Computed values

Ca2HfZrO6 in P4/mmm (on the lattice of Sr2HfZrO6) was studied in mBJ (remark: doubtful), where its direction-averaged hole mass mh (harmonic mean) equals 1.593 m₀.

VW3MoC4N in No. 8 (+0.75% uniaxial strain along [100]) was studied in DFT-r2SCAN, where its maximum distance from Mo to its first-shell neighbors equals 2.214 angstrom and its avg. transverse strain εT equals -0.142 %.

Experiment gives ZrO2 (phase not stated) a band gap of 5.6 eV (nominal reported gap). Within GW (G0W0 from PBE), ferroelectric orthorhombic ZrO2 is found to have a calculated band gap Eg of 5.36 eV.

Within DFT-r2SCAN, Cd6SSe2Te3 in No. 156 is found to have an effective mass of electrons of 0.09 m₀.

ordered W0.5Mo0.5SeTe in No. 156 was studied in PBE+D3(BJ), where its atomic volume equals 21.7 A^3/atom.

the gold oxide AuO2 in No. 69 (-3% biaxial strain in the (001) plane) was studied in r2SCAN+rVV10, where its atomic volume equals 15.2 A^3/atom.

TlInNP in R3m was studied in r2SCAN+SOC, where its total DOS at the Fermi energy equals 0.157 states/eV per atom.

Within PET-MAD-S 1.6 (machine-learned potential), Cd6S5Se in No. 156 (remark: without LO-TO splitting) is found to have a maximum zone-center phonon frequency (no LO-TO splitting) of 298 cm-1.